Computed values

When Cu2BaP2 in P4/nmm, no. 129 is calculated with PBEsol+D3(BJ) (remark: doubtful: it includes the strain energy of another functional's geometry), the formation energy is -0.56 eV per atom.
We ran DFT-HSE06 on PbSnSc6S in P3m1, no. 156 (remark: doubtful: it includes the strain energy of another functional's geometry) and found that its formation energy is -0.74 eV per atom.
We ran MS-PBEl on CuSr2S3 in Immm, no. 71 (remark: doubtful: it includes the strain energy of another functional's geometry) and found that its formation energy is -1.44 eV per atom.
When InAlS2 in C2/m is calculated with DFT-r2SCAN, the formation energy is -0.97 eV per atom.
We ran DFT-PBEsol on PdZrSb2 in P4/nmm and found that its formation energy is -0.61 eV per atom.
When Ni3W in Pm-3n, no. 223 is calculated with DFT-PBEsol, the formation energy is -0.09 eV per atom.
When Gd2Pd4Si3Ge in Amm2 is calculated with DFT-PBEsol, the formation energy is -0.97 eV per atom.
When Rh2HfLa in P4/mmm, no. 123 is calculated with DFT-PBEsol, the formation energy is -0.71 eV per atom.
When Ag2Ca3Ge4 in C2/m, no. 12 is calculated with BEEF-vdW (remark: doubtful: it includes the strain energy of another functional's geometry), the formation energy is -0.40 eV per atom.
We ran DFT-r2SCAN on β′-molybdic oxide in P21/c, no. 14 and found that its formation energy is -2.07 eV per atom. Experiment gives MoO3 (orthorhombic, Pnma) a formation enthalpy of -745 kJ/mol (298 K).
We ran DFT-r2SCAN on La2C2N4ClF in Pm, no. 6 and found that its formation energy is -1.70 eV per atom.
We ran DFT-PBEsol on La4SiAs2Se in P2/m, no. 10 and found that its formation energy is -1.44 eV per atom.